LaTe (100) on RuSi (100); r2SCAN+rVV10; minimum distance across the interface d_min: 2.68 Å; potential step due to the interface dipole: -1.97 eV
Ni3N (10-11) on LaCuO2 (11-20); r2SCAN+rVV10; minimum distance across the interface d_min: 1.88 Å; potential step due to the interface dipole: 1.80 eV